First-principles data

1. zinc-blende InP, Re atom occupying an In lattice site, minimum-energy configuration at every charge state: DD-r²SCAN elastic dipole P at charge 0, with Pij = P δij (positive for expansion of the host) -6.4 eV
2. Si-C bond-breaking step in the aqueous etch of Si(OH)2F-CH3 (low-k organosilicate glass cluster model) by two HF, with 3 extra water molecules treated explicitly, 1 mol L⁻¹ preassembled etchant, via an associative pathway: DLPNO-CCSD(T)/CBS//B3LYP-D4 plus ωB97M-V/SMD solvation (remark: this method missed its lab check; B3LYP-D4 and ωB97M-V disagree, so the saddle may be misplaced) effective activation Gibbs energy at 25 °C (maximum rise above the lowest preceding minimum, reactants included) 144.9 kJ mol⁻¹, log10 of the per-bond transition state theory rate in s⁻¹ at 25 °C with 1 M preformed etchant complex -12.6
3. gallium zinc oxide (amorphous, 1 Ga per 2 Zn), Zn atom (bonded to 4 O at 1.86 to 2.28 Å), pristine, quenched model 3: r²SCAN with semicore states (remark: such values missed their lab check; a learned potential made the glass) ⁶⁷Zn quadrupolar coupling constant C_Q 37.6 MHz
4. zinc-blende GaP [F-43m, No. 216], P vacancy, M_tot = 1 μ_B at q = +2, M_tot = 0 μ_B at q = +1: HSE06 (remark: one charge is never the lowest (negative U); such barriers missed their lab check, and real ones can be far lower) classical hole capture barrier at charge +1 from the configuration coordinate diagram 0.14 eV
5. Zr(C2H5)I3* + H* ⟶ ZrI3* + C2H6* on the Al-terminated (110) slab of ZrAl3 in the D0₂₃ structure: r²SCAN+rVV10//rev-vdW-DF2 (remark: the same calculation in rev-vdW-DF2 missed its lab check) E_act vs. separately adsorbed reactants 0.78 eV
6. 4H-SiC, W atom occupying a Si lattice site, 4H polytype, quasi-cubic silicon site, q = +1, 1 unpaired spin: r2SCAN (remark: rough, as its electronic state depends on the k-points) W–C distance to the 3 nearest C neighbors 1.99 Å, longitudinal force constant ΦL(W–C) for the 3 C atoms nearest to W 16.5 eV/Å², W–C distance (4th nearest C atom) 2.01 Å, bond-stretching force constant k between W and its 4th closest C atom 14.7 eV/Å²
7. gas-phase dissociation MnCp(CO)2(PF3) → MnCp(CO)2 + PF3: PBE0-D3(BJ)//ωB97X-D3(BJ) (remark: not checked against measurements; the double hybrid and the other functionals disagree; a ground state's spin is unsure) 0 K bond dissociation energy 1.94 eV
8. bare Pd(111), ordered monolayer of the thiol C4H10S (R-SH → RS* + ½ H2, R = butyl), 5.09 molecules per nm², 1 per cell: rev-vdW-DF2 (remark: this kind of calculation missed its lab check; r2SCAN+rVV10's magnetism here may be an artefact; such tilts were far too large) chain tilt θt away from the perpendicular to the surface 35 °